Computed values

| formula | case | method | remark | ΔΦBn (doped − undoped) [eV] |
|---|---|---|---|---|
| P in place of Si at the interface of HfSi2(010) on Si(001) | 0.42×10¹⁴ per cm² | r²SCAN | an idealized interface; this method failed its lab check | -0.02 |
| H as an interstitial at the interface of NiSi(212) on Si(001) | 0.56×10¹⁴ per cm² | r²SCAN | a nearly equal site gives another shift; an idealized interface; this method failed its lab check | 0.01 |
| substitutional Bi on the Ge site at the NiGe(010)/Ge(001) interface | 1.55 × 10¹⁴ atoms per square centimeter | HSE | a coarse k-mesh; an idealized interface; the same calculation in r2SCAN failed its lab check | -0.14 |
| As_Si at the C54-TiSi2(311)/Si(111) interface | 1.3 × 10¹⁴ atoms per square centimeter | HSE | an idealized interface; the same calculation in r2SCAN failed its lab check | 0.01 |
| TiN(001)/InP(001) interface with O substituted for P | 0.72 × 10¹⁴ atoms per square centimeter | r²SCAN | a nearly equal site gives another shift; the Fermi level reaches a band edge; an idealized interface; this method failed its lab check on Si and Ge | -0.07 |
| Mo(110)/4H-SiC(0001) interface with S on the C site | 1.22 × 10¹⁴ atoms per square centimeter | r²SCAN | a lone dopant may differ; an idealized interface; this method failed its lab check on Si and Ge | -0.20 |
| C54-TiSi2(311) contact on Si(111) with Co_Ti at the interface | 1.3 × 10¹⁴ atoms per square centimeter | HSE | another sort of site lies lower; an idealized interface; the same calculation in r2SCAN failed its lab check | 0.06 |
| Mo(110)/4H-SiC(0001) interface with Al on the Si site | 1.22 × 10¹⁴ atoms per square centimeter | HSE | a lone dopant may differ; an idealized interface; the same calculation in r2SCAN failed its lab check on Si and Ge | 0.49 |